First-principles data

At the HSE12s level, Ag2Cu2In (10-11) (R-3m, no. 166) (10.0 Å film) (remark: doubtful: it includes the strain energy of another functional's geometry) shows a surface energy of 0.48 J/m².
At the PET-MAD-S 1.6 (machine-learned potential) level, FrRb2Br3 (10-10) (P-3m1, no. 164) (8.6 Å film) shows a surface energy of 0.27 J/m².
According to DFT-PBEsol, the (100) surface of Cd3Hg2S3Se2 (C2) (9.4 Å film) has a surface energy of 0.54 J/m².
According to r2SCAN+rVV10, Ta2Nb2Ru (110) (I4/mmm, no. 139) (9.0 Å film) has a surface energy of 2.90 J/m².
At the DFT-r2SCAN level, L12 titanium trialuminide (111) (Pm-3m, no. 221) (11.4 Å film) shows a surface energy of 1.08 J/m².
At the rigid-ion Morse (force field) level, double perovskite MgNd2TiO6 (010) (5.6 Å film) shows a surface energy of 1.36 J/m².
According to DFT-PBEsol, Ti2CoAl (11-20) (R3m, no. 160) (4.3 Å film) has a surface energy of 1.93 J/m².
At the DFT-HSE06 level, the (110) surface of PdAl2 (Fm-3m) (6.2 Å film) (remark: doubtful: it includes the strain energy of another functional's geometry) shows a surface energy of 1.39 J/m².